{"compound": "ramsdellite TiO2", "system": "uniaxial strain ε = +1.5% along [010]", "method": "GGA-PBEsol", "computed band gap [eV]": 2.51, "lab value": "unstrained TiO2 (phase not stated): band gap 3.0 eV (bulk)"}
{"compound": "C7H8N4S", "space_group": "P2_1, monoclinic", "method": "rVV10", "remark": "doubtful: the cell isn't fully relaxed", "computed band gap [eV]": 2.45}
{"compound": "BaGaCuS3", "space_group": "Cmcm", "method": "GGA-PBEsol", "volume [Å³ per atom]": 20.2}
{"compound": "Cu3TeS3F", "space_group": "R3m, rhombohedral", "method": "GGA-PBEsol", "hole mass (harmonic mean over directions) [m_e]": 0.636}